Simulation summary

## Ag(C2O4)(OH)²⁻ ion in water solution, linear, singlet, ligand bound by 1 carboxyl O; ligand, in any protonation state: oxalate
ωB97M-V/SMD//B3LYP-D4 with no outer waters results
orbital energy of the HOMO: -8.994 eV
energy of the lowest unoccupied molecular orbital (which may be diffuse): 0.834 eV
solvation energy from a continuum solvent model: -815.4 kJ/mol
dipole moment about the center of mass: 13.63 D

## aqueous [Sn(C3H2O4)2]²⁻, seesaw, singlet, ligand bound by 4 carboxyl O; ligand, in any protonation state: malonate
ωB97M-V/SMD//B3LYP-D4 with no outer waters results
orbital energy of the HOMO: -9.013 eV
energy of the lowest unoccupied molecular orbital (which may be diffuse): 0.953 eV
solvation energy from a continuum solvent model: -705.3 kJ/mol
dipole moment about the center of mass: 6.56 D

## [Pt(C6H5N3)(OH)4(H2O)] in aqueous solution, octahedral, singlet, ligand bound by 1 ring N, protonated at ring N; ligand, in any protonation state: benzotriazole
ωB97M-V/SMD//B3LYP-D4 with no outer waters results
orbital energy of the HOMO: -9.251 eV
energy of the lowest unoccupied molecular orbital (which may be diffuse): 0.171 eV
solvation energy from a continuum solvent model: -159.6 kJ/mol
molecular dipole moment: 10.07 D

## [Zr(C6H5O3)(OH)(H2O)4]²⁺ in aqueous solution, pentagonal bipyramidal, singlet, ligand bound by 1 carbonyl O and 1 phenolic O; ligand, in any protonation state: maltolate
ωB97M-V/SMD//B3LYP-D4 with no outer waters results
orbital energy of the HOMO: -8.973 eV
energy of the lowest unoccupied molecular orbital (which may be diffuse): 0.077 eV
solvation energy from a continuum solvent model: -842.3 kJ/mol
dipole moment about the center of mass: 16.47 D

## Pb(C6H4O7)(H2O)²⁻ ion in water solution, distorted seesaw, singlet, ligand bound by 1 alcohol O and 2 carboxyl O; ligand, in any protonation state: citrate
ωB97M-V/SMD//B3LYP-D4 with no outer waters results
orbital energy of the HOMO: -8.933 eV
energy of the lowest unoccupied molecular orbital (which may be diffuse): 0.867 eV
solvation energy from a continuum solvent model: -844.6 kJ/mol
dipole moment about the center of mass: 23.78 D

## Bi(C3H4N2)2(H2O)6³⁺ (aq), dodecahedral, singlet, ligand bound by 2 ring N, protonated at ring N ×2; ligand, in any protonation state: imidazole
ωB97M-V/SMD//B3LYP-D4 with no outer waters results
orbital energy of the HOMO: -9.481 eV
energy of the lowest unoccupied molecular orbital (which may be diffuse): 0.408 eV
solvation energy from a continuum solvent model: -1552.1 kJ/mol
dipole moment about the center of mass: 5.55 D

## Sn(C6H4O7)(H2O)²⁻ ion in water solution, distorted seesaw, singlet, ligand bound by 1 alcohol O and 2 carboxyl O; ligand, in any protonation state: citrate
ωB97M-V/SMD//B3LYP-D4 with no outer waters results
orbital energy of the HOMO: -9.048 eV
energy of the lowest unoccupied molecular orbital (which may be diffuse): 0.870 eV
solvation energy from a continuum solvent model: -779.5 kJ/mol
dipole moment about the center of mass: 15.36 D